compound & space group & functional & remark & result \\
\hline
rhombohedral Dy₃Mn₂Co₇ & R3̄m, #166 & r²SCAN & 4f moments left out & largest atomic magnetic moment 3.37 μB; μ_0M 1.00 T; magnitude of the spin polarisation P at the Fermi energy 56 %; energy by which FM order is favored over the best competing order 61 meV per magnetic atom \\
monoclinic NpTi₂O₆ & C2/m, #12 & HSE & the magnetic order is undecided & largest atomic magnetic moment 2.63 μB; μ_0M 0.00 T; energy by which FM order is favored over the best competing order 0.0 meV per magnetic atom \\
cubic Mg₃FeO₄ & Pm3̄m, #221 & r2SCAN+U & - & largest atomic magnetic moment 3.41 μB; μ_0M 0.00 T; energy by which FM order is favored over the best competing order -87 meV per magnetic atom \\
NpSe2Br2 & P-1 & r2SCAN+rVV10 & - & largest atomic magnetic moment 3.21 μB; μ_0M 0.00 T; energy by which FM order is favored over the best competing order -16 meV per magnetic atom \\
orthorhombic Mn₃Pd₇ & Cmmm, #65 & r²SCAN & the magnetic order is undecided & largest atomic magnetic moment 4.19 μB; μ_0M 0.37 T; magnitude of the spin polarisation P at the Fermi energy 7 %; energy by which FM order is favored over the best competing order -52 meV per magnetic atom \\
orthorhombic Ga₂VO₄ & Imma, #74 & r2SCAN+U & - & largest atomic magnetic moment 2.15 μB; μ_0M 0.00 T; magnitude of the spin polarisation P at the Fermi energy 0.00 %; energy by which FM order is favored over the best competing order -119 meV per magnetic atom \\
hexagonal LuCo₃NiB & P6/mmm, #191 & r2SCAN+rVV10 & the magnetic order is undecided & largest atomic magnetic moment 1.12 μB; μ_0M 0.54 T; magnitude of the spin polarisation P at the Fermi energy 54 %; energy by which FM order is favored over the best competing order 0.0 meV per magnetic atom \\
rhombohedral Sr₃GdAl₈ & R3m, #160 & r2SCAN+rVV10 & the magnetic order is undecided & largest atomic magnetic moment 7.28 μB; μ_0M 0.00 T; magnitude of the spin polarisation P at the Fermi energy 0.00 %; energy by which FM order is favored over the best competing order -3 meV per magnetic atom \\
CuMn2O5 & C2/c & r2SCAN+U & - & largest atomic magnetic moment 2.57 μB; μ_0M 0.75 T; energy by which FM order is favored over the best competing order -52 meV per magnetic atom \\
orthorhombic Sr₂₃Hf₄TiO₃₂ & Cmmm, #65 & r2SCAN0 & the magnetic order is undecided & largest atomic magnetic moment 1.46 μB; μ_0M 0.02 T \\
orthorhombic CsGd₂CuS₄ & Cmcm, #63 & r²SCAN & - & largest atomic magnetic moment 6.96 μB; μ_0M 0.00 T; energy by which FM order is favored over the best competing order -4 meV per magnetic atom \\
cubic Fe₃Co₄Ge & Im3̄m, #229 & r²SCAN & - & largest atomic magnetic moment 3.12 μB; μ_0M 1.97 T; magnitude of the spin polarisation P at the Fermi energy 14 %; energy by which FM order is favored over the best competing order 194 meV per magnetic atom \\